HfPd12Ti3 in P4/mmm was studied in r²SCAN, where its average net Bader charge per Hf atom equals 1.84 e, its average net Bader charge per Ti atom equals 1.58 e and its average net Bader charge per Pd atom equals -0.55 e.
Ag2Br8NaSb in P2/m was studied in r2SCAN+rVV10, where its average net Bader charge per Na atom equals 0.87 e, its average net Bader charge per Ag atom equals 0.62 e, its average net Bader charge per Sb atom equals 1.57 e and its average net Bader charge per Br atom equals -0.46 e.
RbK2PtO4 in I-4m2 was studied in r²SCAN, where its average net Bader charge per Rb atom equals 0.85 e, its average net Bader charge per K atom equals 0.85 e, its average net Bader charge per Pt atom equals 1.39 e and its average net Bader charge per O atom equals -0.99 e.
Within r²SCAN, HfNi4P2 in P42/mnm is found to have an average net Bader charge per Hf atom of 1.83 e, an average net Bader charge per Ni atom of -0.03 e and an average net Bader charge per P atom of -0.85 e.